Computed values

We ran optB88-vdW//rev-vdW-DF2 on the reaction PFO* → PO* + F* on Rh(111) (remark: not checked against measurements) and found that its reaction energy (each species adsorbed separately) is 0.37 eV.